Calculated properties

* Hf₃NbS₈ in No. 164: rVV10 density of states N(E) averaged over approximately EF ± 0.4 eV 0.240 states/eV per atom
* Zr₆C₃O₂ in No. 12: r2SCAN density of states N(E) averaged over approximately EF ± 0.4 eV 0.291 states/eV per atom, polycrystalline shear modulus in the Voigt-Reuss-Hill approximation 117.2 GPa, Young's modulus E in the Hill approximation 292.1 GPa, polycrystalline Poisson's ratio ν (Hill average) 0.246, longitudinal sound speed in the polycrystalline material 7.183 km s⁻¹, polycrystalline transverse sound velocity 4.170 km s⁻¹